Simulation summary

According to HSE06, LuK₂RbBr₆ (space group Pc, #7) has a computed VBM–CBM gap of 5.89 eV.